[HSE06] Ni6Ag2CoCu3Sn4 (space group Cm) (remark: doubtful: it includes the strain energy of another functional's geometry): mixing energy relative to Ni3AgCu2Sn2 and Ni3AgCo2Sn2 in the Pm structure = 5.593 meV per atom